[r2SCAN+rVV10 with HSE06 band edges] kesterite Cu2ZnGeTe4, aluminum at the germanium position, under the most favorable growth conditions for the defect: formation energy with the Fermi level at midgap = 0.08 eV
[r2SCAN] CaMg3SiN4 (001) surface [#88], top layer Ca, then N, from the bulk band edges: electron affinity (EA) = 0.28 eV
[r2SCAN] NiAs-type TiAs [P63/mmc], (10-11) surface, ending in As over Ti: workfunction = 4.70 eV
[r2SCAN on a learned potential's paths] alpha-Ga2O3 [#167], V_Ga migration, ion charge: 3, path: the easiest: diffusion barrier = 1.69 eV
[r2SCAN with HSE06 band edges] BaY4Si5O17 [#11], barium antisite on the yttrium site, Wyckoff position 4f (0.35, 0.66, 0.02) (remark: further charges may be stable): emission bandwidth at 300 K for electron capture by a center of charge 0 = 0.77 eV
[r2SCAN with HSE06 band edges] wurtzite BP, germanium at the boron position: (+/0) defect level above the top of the valence band = 1.65 eV, (+/0) defect level below the bottom of the conduction band = 0.06 eV
[HSE06] zinc-blende InP, migration of the gold interstitial, q = +1: E_m (3D) = 0.65 eV
[r2SCAN] ScCr6Ge6 (100) surface [#38], top layer 2 Ge, then Ge and, on the other side, top layer Ge, then 3 Cr: average surface energy = 1.34 J m⁻², half the trace of the mean surface stress tensor (tensile positive) = 1.3 N/m
[r2SCAN] LaPtGa2Ge (001) surface [#107], top layer Pt, then 2 Ga: workfunction = 4.77 eV
[r2SCAN with HSE06 band edges] double perovskite Sr2YSbO6, tungsten at the antimony position (remark: further charges may be stable): zero-phonon line for hole capture in charge state 0 = 4.20 eV, Franck-Condon shift d_FC for capture of a hole by a center of charge 0 = 1.01 eV, average phonon energy for hole capture in charge state 0 = 85 meV, lower limit of the Huang-Rhys parameter for hole capture at q = 0 = 11.9, classical activation barrier to radiationless hole capture at a centre of charge 0 = 2.52 eV, emission maximum assuming radiative hole capture by a center of charge 0 = 3.19 eV
[r2SCAN] Ba3Mg7In4 (001) surface [#12], top layer Mg, then Mg and Mg: workfunction = 3.54 eV
[r2SCAN] Cr5Ge3 (100) surface [#140], top layer Cr, then Ge: surface relaxation Δz of the outer Cr atoms (relative to the slab center, outward positive) = -0.32 Å